First-principles data

## low-density amorphous InGaZnO4 (4.75 g/cm³), O atom (bonded to 2 In and 1 Ga; 3.14 Å from the defect) at an O vacancy holding one H (charge -1; as H on metal; the missing O was bonded to 1 In, 1 Ga and 1 Zn; nearest metals In at 2.0 Å, Zn at 2.0 Å, Ga at 2.0 Å, Ga at 3.0 Å and Zn at 3.7 Å)
r²SCAN results
remark: not checked against measurements; a learned potential made the glass; it may ionize in a larger cell; metals trap two of the electrons, and in HSE06 such forms are almost never as stable as charge +1; without the cell's charged background, about 0.2 eV higher per unit of positive charge; with the core hole its sign may differ
initial-state O 1s binding-energy shift (relative to its element's mean in the defect-free film): -0.22 eV
initial-state O 1s binding-energy shift (relative to the same atom without the defect): -0.11 eV